First-principles data

At the r2SCAN level, Fe2Ni3 in I4/mmm shows a density of 8.66 g/cm³, an energy above competing phases of 31 meV/atom, a cohesive energy of 4.74 eV/atom and a states at Fermi level of 0.62 per eV per atom.

According to r2SCAN, Mg2WO5 in Cmcm has a density of 5.42 g/cm³, an energy above competing phases of 74 meV/atom and a cohesive energy of 5.86 eV/atom. In experiments on Mg2WO5 (monoclinic), the density is 5.6 g/cm³.

According to r²SCAN+rVV10, Mg7Sn4 in Immm has a density of 3.96 g/cm³, an energy above competing phases of 148 meV/atom, a cohesive energy of 2.52 eV/atom and a states at Fermi level of 0.22 per eV per atom.

According to r²SCAN+U, Cu2As2O7 in C2/m has a density of 4.79 g/cm³ and an energy above competing phases of 15 meV/atom. In experiments on Cu2As2O7 (monoclinic), the density is 4.67 g/cm³.

According to r2SCAN, HfGe in Cmcm has a density of 11.51 g/cm³, an energy above competing phases of 23 meV/atom, a cohesive energy of 5.79 eV/atom and a states at Fermi level of 0.30 per eV per atom.

According to r2SCAN, NbNi5Cu2 in I4/mmm has a density of 9.28 g/cm³, an energy above competing phases of 28 meV/atom, a cohesive energy of 4.80 eV/atom and a states at Fermi level of 0.43 per eV per atom.

At the rev-vdW-DF2 level, orthorhombic PtGe shows a density of 13.37 g/cm³, an energy above competing phases of -39 meV/atom and a states at Fermi level of 0.26 per eV per atom.

According to r2SCAN, Cu2TiAl in Fm-3m has a density of 6.27 g/cm³, an energy above competing phases of -21 meV/atom, a cohesive energy of 4.35 eV/atom and a states at Fermi level of 0.40 per eV per atom.

According to r2SCAN, Pt7Cu in Fm-3m has a density of 19.95 g/cm³, an energy above competing phases of -10 meV/atom, a cohesive energy of 5.52 eV/atom and a states at Fermi level of 1.17 per eV per atom. In experiments on it, the density is 19.958 g/cm³ (kitagohaite, Ca7Ge type, calculated from X-ray cell).

According to r²SCAN+rVV10, AgGa3As2Se2 in P-4m2 has a density of 5.51 g/cm³, an energy above competing phases of 18 meV/atom and a cohesive energy of 3.43 eV/atom.

According to r2SCAN, ScHf in Pmma has a density of 8.01 g/cm³, an energy above competing phases of 49 meV/atom, a cohesive energy of 5.15 eV/atom and a states at Fermi level of 1.28 per eV per atom.

At the r2SCAN level, LiAlSi in F-43m shows a density of 1.99 g/cm³, an energy above competing phases of -102 meV/atom and a cohesive energy of 3.53 eV/atom.

According to r2SCAN, HoGaO3 in Pnma has a density of 8.66 g/cm³ and an energy above competing phases of 27 meV/atom.

According to r2SCAN, Ni3Pt2B2 in C2/c has a density of 13.07 g/cm³, an energy above competing phases of 54 meV/atom, a cohesive energy of 5.58 eV/atom and a states at Fermi level of 0.38 per eV per atom.

At the r²SCAN+rVV10 level, CuGeSiP3 in Cc shows a density of 3.89 g/cm³, an energy above competing phases of 2 meV/atom and a cohesive energy of 4.14 eV/atom.

At the r²SCAN+rVV10 level, B3 MgS shows a density of 2.08 g/cm³, an energy above competing phases of 58 meV/atom and a cohesive energy of 4.09 eV/atom. Measurements on MgS (Fm-3m) find a density of 2.68 g/cm³ (pycnometry) and a cohesive energy of 739 kJ/mol (heats of formation).

According to r2SCAN, Ti2VMo2 in R-3m has a density of 7.29 g/cm³, an energy above competing phases of 40 meV/atom, a cohesive energy of 5.11 eV/atom and a states at Fermi level of 1.10 per eV per atom.

At the r2SCAN level, W2AlSi3 in C2 shows a density of 9.67 g/cm³, an energy above competing phases of 10 meV/atom, a cohesive energy of 5.86 eV/atom and a states at Fermi level of 0.25 per eV per atom.

At the r2SCAN level, SrV2O6 in Pbcn (no spin) shows a density of 4.20 g/cm³ and a cohesive energy of 5.91 eV/atom.

At the r²SCAN+rVV10 level, SmAl3(BO3)4 in R32 shows a density of 4.28 g/cm³ and an energy above competing phases of -13 meV/atom.

At the r2SCAN level, Heusler Ni2TiIn shows a density of 8.33 g/cm³, an energy above competing phases of 22 meV/atom, a cohesive energy of 4.47 eV/atom and a states at Fermi level of 0.87 per eV per atom.

At the r2SCAN level, CaAu3In3 in Pmmn shows a density of 10.12 g/cm³, an energy above competing phases of 9 meV/atom, a cohesive energy of 3.31 eV/atom and a states at Fermi level of 0.32 per eV per atom.

According to r2SCAN, Ca3SbN in Pm-3m has a density of 3.73 g/cm³, an energy above competing phases of -130 meV/atom and a cohesive energy of 4.02 eV/atom.

According to r²SCAN+U+rVV10, triclinic NiV2O6 has a density of 4.42 g/cm³ and an energy above competing phases of -9 meV/atom.

At the r2SCAN level, Y5Ir2O12 in C2/m shows a density of 6.74 g/cm³, an energy above competing phases of 9 meV/atom and a cohesive energy of 6.50 eV/atom.

At the r2SCAN level, AuCd-type MoIr shows a density of 16.24 g/cm³, an energy above competing phases of -69 meV/atom, a cohesive energy of 6.72 eV/atom and a states at Fermi level of 0.65 per eV per atom.

At the r²SCAN+rVV10 level, MnCo in Pm-3m shows a density of 8.33 g/cm³, an energy above competing phases of 63 meV/atom, a cohesive energy of 4.36 eV/atom and a states at Fermi level of 0.73 per eV per atom.

At the r2SCAN level, MgCr2Se4 in Fd-3m shows a density of 4.80 g/cm³, an energy above competing phases of -17 meV/atom and a cohesive energy of 3.72 eV/atom.

According to r2SCAN, Sc3HfSi8 in Pmm2 has a density of 4.47 g/cm³, an energy above competing phases of 48 meV/atom, a cohesive energy of 5.18 eV/atom and a states at Fermi level of 0.29 per eV per atom.

According to r²SCAN+rVV10, LiSr3Cd in Cmcm has a density of 3.31 g/cm³, an energy above competing phases of 14 meV/atom, a cohesive energy of 1.88 eV/atom and a states at Fermi level of 1.02 per eV per atom.

According to r²SCAN+rVV10, Ag2HgSnTeSe3 in Cm has a density of 6.47 g/cm³, an energy above competing phases of 33 meV/atom and a cohesive energy of 2.87 eV/atom.

According to r2SCAN, ScZr2Bi in P42/mmc has a density of 7.82 g/cm³, an energy above competing phases of 163 meV/atom, a cohesive energy of 4.71 eV/atom and a states at Fermi level of 0.98 per eV per atom.